Simulation summary

titanium mononitride in No. 225, Cr_Ti at the unstable stacking fault along the 1/2[1-10] slip path on (110) by DFT (r2SCAN) -> magnetic moment of Cr (on the site nearest the fault plane) 2.66 μB, magnetic moment of Cr (far from the fault) 2.35 μB
Ru in P63/mmc, Cr on Ru's site at the coherent twin boundary on (10-12) by DFT (r2SCAN) -> magnetic moment of Cr (on the tighter site in the fault plane) 0.96 μB, magnetic moment of Cr (far from the fault) 1.90 μB
Si in Fd-3m, interstitial Cr at the intrinsic stacking fault on (111), charge +1 by DFT (r2SCAN) -> magnetic moment of Cr (on the lowest site in the fault) 3.74 μB, magnetic moment of Cr (far from the fault) 3.51 μB